{"formula": "Si", "case": "N_Si, charge state -1", "xc": "r²SCAN", "remark": "such values missed their lab check; one k-point can split like atoms by about 0.3 eV; the frozen core may make Si's shifts 10 to 20% too large", "Si 2p ΔBE (initial state, defective minus perfect crystal, 3-atom average at 1.8 Å from the defect center) [eV]": 0.58, "ΔEB(Si 2p) w.r.t. perfect bulk (initial-state approx., 1 atom, 3.1 Å from defect center) [eV]": -1.05, "Si 2p ΔBE (initial state, defective minus perfect crystal, 3-atom average at 3.3 Å from the defect center) [eV]": -0.35, "Si 2p ΔBE (initial state, defective minus perfect crystal, 6-atom average at 3.7 Å from the defect center) [eV]": -0.10, "Si 2p ΔBE (initial state, defective minus perfect crystal, 2-atom average at 3.9 Å from the defect center) [eV]": -0.28, "Si 2p ΔBE (initial state, defective minus perfect crystal, 3-atom average at 4.5 Å from the defect center) [eV]": -0.48}